Within r2SCAN+D3(BJ), cinnabar (mercury sulfide) (at 1.5 GPa) is found to have a me* of 0.54 m0. In the lab, HgS (zinc blende, F-43m) at ambient pressure shows an electron mass of 0.05 m_e. Within rVV10, SnW3Se5Te3 (P3m1) (on the lattice of VW3Se5Te3) is found to have a mean nearest-neighbour distance of 2.706 Å and an average Sn-site bond length (6 nearest neighbors) of 3.084 Å.